Calculated properties

Compound & Space group & Functional & Remark & Bulk/shear modulus ratio & vl [km/s] & Transverse acoustic velocity [km/s] & Average sound velocity [km/s] & θD [K] & Amorphous limit of the lattice thermal conductivity [W/(m·K)] \\
\hline
Pr-Mg-Rh compound PrMgRh & Pnma, orthorhombic & r2SCAN meta-GGA & metallic, and in good metals electrons carry most of the heat & 2.82 & 4.11 & 2.02 & 2.27 & 240 & 0.58 \\
Ca-Pt-Zn-In compound Ca2Pt4Zn3In & P-4m2, tetragonal & r2SCAN meta-GGA & metallic, and in good metals electrons carry most of the heat & 4.16 & 3.70 & 1.58 & 1.78 & 198 & 0.53 \\
Ba7B4S13 & C2/c, monoclinic & r²SCAN+rVV10 & - & 1.79 & 4.16 & 2.35 & 2.62 & 264 & 0.57 \\
Ba2SiS4 & P2_1/m, monoclinic & r²SCAN+rVV10 & - & 1.77 & 3.99 & 2.27 & 2.52 & 251 & 0.53 \\
Li6O(PO4)Br & F-43m & r2SCAN meta-GGA & - & 1.74 & 6.46 & 3.69 & 4.10 & 550 & 1.6 \\
Sc-Pt-Ga compound ScPt2Ga & Cmcm, orthorhombic & r2SCAN meta-GGA & metallic, and in good metals electrons carry most of the heat & 3.09 & 4.25 & 2.02 & 2.27 & 266 & 0.71 \\
C8H10Ag2N6O4S & C2/c, monoclinic & r²SCAN+rVV10 & - & 2.77 & 3.86 & 1.91 & 2.14 & 300 & 0.95 \\
Ba2BS6 & P2_1/c, monoclinic & r²SCAN+rVV10 & - & 2.33 & 3.78 & 1.97 & 2.21 & 224 & 0.50 \\
C29H33BNO2P & P1 & r²SCAN+rVV10 & - & 3.19 & 3.51 & 1.65 & 1.86 & 264 & 0.86 \\
Y-Ag-In compound Y6Ag5In & Cmmm, orthorhombic & r2SCAN meta-GGA & metallic, and in good metals electrons carry most of the heat & 2.37 & 4.03 & 2.09 & 2.34 & 241 & 0.54 \\
Ni2PdSi & Cmcm & r2SCAN meta-GGA & metallic, and in good metals electrons carry most of the heat & 2.97 & 5.79 & 2.79 & 3.14 & 407 & 1.2 \\
TaWTe4 (tantalum tungsten telluride) & Cm, monoclinic & r²SCAN+rVV10 & metallic, and in good metals electrons carry most of the heat & 2.12 & 2.89 & 1.56 & 1.74 & 174 & 0.38 \\